DFT results

- NH$_4$NaMnP$_2$O$_7$·3H$_2$O (space group Cc): r²SCAN+U minimum oxygen–hydrogen bond distance d$_{min}$ 0.97 angstrom, minimum nitrogen–hydrogen bond distance d$_{min}$ 1.02 angstrom, minimum phosphorus–oxygen bond distance d$_{min}$ 1.51 angstrom, minimum manganese–oxygen bond distance d$_{min}$ 2.15 angstrom, minimum sodium–oxygen bond distance d$_{min}$ 2.30 angstrom
- Na4MgSi2Te6 (space group C2): r²SCAN+rVV10 avg. Bader vol. (Na) 10.3 Å^3, avg. Bader vol. (Mg) 7.0 Å^3, avg. Bader vol. (Si) 15.8 Å^3, avg. Bader vol. (Te) 49.5 Å^3